First-principles data

CaGa4O7 (space group C2/c), -2% biaxial strain in the (001) plane by HSE06@PBE => calculated E_gap 4.3 eV
Ge2Si (space group I-4m2, No. 119) by GW (G₀W₀@PBE) => calculated E_gap 0.9 eV
La4TeS3O4 (space group Cm, No. 8) by DFT-HSE06 => calculated E_gap 1.6 eV
Cd3SeTe2 (space group P3m1, No. 156) by rSCAN => calculated E_gap 0.7 eV